With r2SCAN, we obtain for the (10-11) surface of LaPd5 in P6/mmm (ending in half a plane of Pd over Pd and LaPd2) an out-of-plane displacement of outer palladium atoms (positive away from the slab centre) of -0.05 Å. Calculations on FeSbTe (001) in #14 (outermost layer SbTe, subsurface 2 Fe) with r2SCAN yield an out-of-plane displacement of outer tellurium atoms (positive away from the slab centre) of 0.20 Å and an out-of-plane displacement of outer antimony atoms (positive away from the slab centre) of 0.06 Å. With r2SCAN, we obtain for Mo₂Ga₂C (101̄0) in #194 (outermost layer Ga (out of MoGa), subsurface Mo (out of MoGa) and C) an out-of-plane displacement of outer gallium atoms (positive away from the slab centre) of -0.13 Å. Calculations on Sr₂Au₂Bi (010) in #65 (outermost layer half a layer of Bi, subsurface Sr) with r²SCAN+rVV10 yield an out-of-plane displacement of outer bismuth atoms (positive away from the slab centre) of -0.15 Å. Calculations on the (001) surface of TaMn2B4 in Immm (ending in Mn over B) with r2SCAN yield an out-of-plane displacement of outer manganese atoms (positive away from the slab centre) of 0.04 Å. With r²SCAN+U, we obtain for the (10-10) surface of Ba3Fe2WO9 in P63mc (ending in BaO (out of Ba2FeWO2) over 2 O, BaFeWO (out of Ba2FeWO2) and 4 O) an out-of-plane displacement of outer oxygen atoms (positive away from the slab centre) of -0.13 Å and an out-of-plane displacement of outer barium atoms (positive away from the slab centre) of -0.22 Å. Calculations on BaPtGe (100) in #198 (outermost layer Ge, subsurface Ba) with r2SCAN yield an out-of-plane displacement of outer germanium atoms (positive away from the slab centre) of -0.01 Å. Calculations on Cs₂LiLuCl₆ (100) in #225 (outermost layer half a layer of Cs₂Cl₂, subsurface LiLuCl₄) with r²SCAN+rVV10 yield an out-of-plane displacement of outer chlorine atoms (positive away from the slab centre) of 0.10 Å and an out-of-plane displacement of outer cesium atoms (positive away from the slab centre) of -0.17 Å. With r2SCAN, we obtain for Ti3P-type Ta₃Ge (001) (outermost layer Ge (out of TaGe), subsurface Ta (out of TaGe) and Ta) an out-of-plane displacement of outer germanium atoms (positive away from the slab centre) of 0.00 Å. With r2SCAN, we obtain for the (001) surface of TbRuB2 in Pnma (ending in Ru over Tb) an out-of-plane displacement of outer ruthenium atoms (positive away from the slab centre) of -0.24 Å. With r²SCAN+U, we obtain for BaMn₃(P₂O₇)₂ (100) in #14 (outermost layer half a layer of MnO₂, subsurface O) an out-of-plane displacement of outer manganese atoms (positive away from the slab centre) of -0.33 Å and an out-of-plane displacement of outer oxygen atoms (positive away from the slab centre) of 0.39 Å. With r2SCAN, we obtain for Sr₃Ru₂O₇ (101) in #139 (outermost layer half a layer of Sr, subsurface O, Sr and O) an out-of-plane displacement of outer strontium atoms (positive away from the slab centre) of -0.31 Å. With r²SCAN+rVV10, we obtain for 1T-VSe₂ (101̄3) (outermost layer Se, subsurface Se, V and Se) an out-of-plane displacement of outer selenium atoms (positive away from the slab centre) of -0.39 Å. With r2SCAN, we obtain for the (101) surface of La5Si3O in I4/mcm (ending in half a plane of La over La and Si) an out-of-plane displacement of outer lanthanum atoms (positive away from the slab centre) of -0.28 Å. Calculations on the (10-10) surface of C14 YOs2 in P63/mmc (ending in Y2Os over 2 Os) with r2SCAN yield an out-of-plane displacement of outer yttrium atoms (positive away from the slab centre) of 0.14 Å and an out-of-plane displacement of outer osmium atoms (positive away from the slab centre) of -0.13 Å. With r2SCAN, we obtain for the (11-20) surface of VFe4AlSi2 in R-3m (ending in VFe4AlSi2 over VFe4AlSi2) an out-of-plane displacement of outer iron atoms (positive away from the slab centre) of -0.05 Å, an out-of-plane displacement of outer silicon atoms (positive away from the slab centre) of 0.01 Å, an out-of-plane displacement of outer vanadium atoms (positive away from the slab centre) of 0.00 Å and an out-of-plane displacement of outer aluminum atoms (positive away from the slab centre) of 0.14 Å.